Computed values

compound  method  remark  thermal conductivity at 600 K [W/mK]
amorphous Ni56Y36Si8  r²SCAN  a learned potential made the glass; this method failed its lab check  8.38